Calculated properties

the gas-phase dissociative electron attachment e⁻ + In(OiPr)2 → In(OiPr) + OiPr⁻ was studied in r²SCAN-D4//ωB97X-D3(BJ) (remark: not checked against measurements), where its thermochemical threshold energy at 0 K equals -0.32 eV.
The reaction O-H* + PH2(tBu) → O-PH(tBu)* + H2 (PH2(tBu) = (tert-butyl)phosphine) on a-HfO$_{2}$ slab with 6.7 surface OH per nm² (1.19 nm² cell) was studied in HSE06-D3(BJ)//r²SCAN+rVV10 (remark: not checked against measurements; one patch of a glass that a learned potential made; other bonds change too), where its reaction energy (from the separated reactants to the separated products) equals 0.24 eV.
A freestanding NW (wire axis ∥ [111], D = 0.56 nm) of cubic gold (space group Fm$\bar{3}$m) (10 atoms per repeat) was studied in RPBE on rescaled r²SCAN geometries (remark: partly reconstructed from the ideal cut), where its density of states at the Fermi level equals 0.275 states/(eV atom).
Within transition-state theory on rev-vdW-DF2//r²SCAN+rVV10, the reaction O-H* + MoOCl4 → O-MoOCl3* + HCl at a full inhibitor layer of acetic acid (bound by AcOH + OH* → C2H3O2* + H2O; 5.4 per nm²), less one molecule per cell, on a-Al$_{2}$O$_{3}$ slab with 7.2 surface OH per nm² (1.11 nm² cell, gas at 10 Pa) (remark: not checked against measurements; a surface atom is drawn up, over an unknown barrier; an unconfirmed saddle; one patch of a glass that a learned potential made; the reference layer relaxed to a lower form; the slab has a lower form; with estimated vibrations) is found to have a log10 of the net rate per site in s⁻¹, ignoring competing reactions (250 °C) of -9.2, a log10 of the net rate per site in s⁻¹, ignoring competing reactions (400 °C) of -7.1 and a log10 of the net rate per site in s⁻¹, ignoring competing reactions (550 °C) of -5.7.
atomic silicon overlayer on the nickel (111) surface (0.85 nm² cell) was studied in rev-vdW-DF2 (remark: not checked against measurements; at best metastable in rev-vdW-DF2), where its mean formation energy per adsorbate (15.3 per nm², against SiH4(g) and H2(g)) equals -0.82 eV and its mean formation energy per adsorbate (16.5 per nm², against SiH4(g) and H2(g)) equals -0.73 eV.
gaseous InO2 (name: indium dioxide) was studied in ωB97M-V//ωB97X-D3(BJ), where its change in the anion's energy on relaxing from the neutral's geometry equals -0.15 eV.
Within LAK on r²SCAN geometries, an O atom (neighbours Ga at 1.81 Å (which has 4 O), Zn at 1.91 Å (4 O), Zn at 1.94 Å (4 O); 3.72 Å from the defect) at an O vacancy holding one H (charge +1; as H on metal; the missing O was bonded to 2 Ga and 1 Zn; nearest metals Ga at 1.7 Å, Zn at 2.9 Å, Ga at 3.0 Å, Zn at 3.4 Å and Zn at 3.4 Å) in amorphous gallium-zinc oxide (1:2 Ga:Zn) (remark: such values missed their lab check; a learned potential made the glass) is found to have a quadrupole coupling C_Q of ¹⁷O of 5.55 MHz and a field-gradient asymmetry η of 0.21.
Al(C2H5)2(EtCp) adsorbed on Al-terminated RuAl(100) was studied in detailed balance with unit sticking on optB88-vdW//rev-vdW-DF2 (remark: the same calculation in rev-vdW-DF2 missed its lab check on binding energies), where its log10 of the desorption rate constant in s⁻¹ (200 °C) equals 0.5, its log10 of the desorption rate constant in s⁻¹ (300 °C) equals 3.9 and its log10 of the desorption rate constant in s⁻¹ (400 °C) equals 6.3.